Calculated properties

MnNiCl6 [P-31m], neutral H interstitial, 24-atom cell, from the pure elements / DFT (LDA) (remark: doubtful: it includes the strain energy of another functional's geometry) / energy of formation: -0.14 eV
monoclinic HfSnSe2Te2(100) [C2/m, monoclinic], d_slab = 6.2 Å / MACE-MPA-0 (machine-learned potential) / γ_surf: 0.02 J m⁻²
LiLuSTe [P3m1] / DFT (LDA) (remark: doubtful) / CBM effective mass: 0.70 mₑ
tetragonal Mg2TiSn [P4/mmm, tetragonal], neutral vacancy on the tin sublattice (V_Sn), 32 atoms/cell / HISS / near-Fermi-level density of states (DOS, window half-width ≈ 0.4 eV): 0.385 states/eV per atom
monoclinic K2CdSnS4 [C2, monoclinic], iodine substitutional on sulfur (I_S) (site 2 of 2), 25% I doping / mTASK / net spin magnetisation per cell: 1 μ_B / maximum local spin moment: 0.325 μ_B
trigonal RhSn [P-3m1, trigonal], cobalt substitutional on rhodium (Co_Rh), 1/18 substitution / DFT-r2SCAN / substitution energy E_sub: 1.31 eV
Ti2TaNbO8 [Immm], (001) surface, 10.1 Å film / DFT-PBEsol / near-Fermi-level density of states (DOS, window half-width ≈ 0.2 eV): 0.464 states/eV per atom / electron spin polarization in an energy window around EF: 47.79 % / maximum local spin moment: 0.375 μ_B
W3Se2 [I4/mmm] / DFT-HSE06 / near-Fermi-level density of states (DOS, window half-width ≈ 0.4 eV): 0.539 states/eV per atom
RhCu4Zn5 [P4/mmm], (101) surface, 11.6 Å film / DFT-r2SCAN (remark: doubtful) / near-Fermi-level density of states (DOS, window half-width ≈ 0.2 eV): 0.300 states/eV per atom
tetragonal MgAg2TiSe4(100) [I-4, tetragonal], d_slab = 8.9 Å / DFT-r2SCAN / γ_surf: 0.41 J m⁻²
orthorhombic ScGa3Al2P6 [C222, orthorhombic] / DFT-r2SCAN / direction-averaged hole mass mh (harmonic mean): 0.530 mₑ / ΔH_mix relative to Ga2AlP3 (C222) and Sc2AlP3 (C222): 34.17 meV per atom
tetragonal SrAu2ZnSn [I-4m2, tetragonal], cobalt substitutional on zinc (Co_Zn), 1/5 substitution / DFT-HSE06 / substitution energy E_sub: 0.56 eV